DFT results

| Formula | Symmetry | Functional | r2SCAN Reuss-averaged bulk modulus at 300 K [GPa] |
|---|---|---|---|
| Na5Nd3Bi2O10 | P-1 | r²SCAN+rVV10, Reuss's bound at 300 K | 54.0 |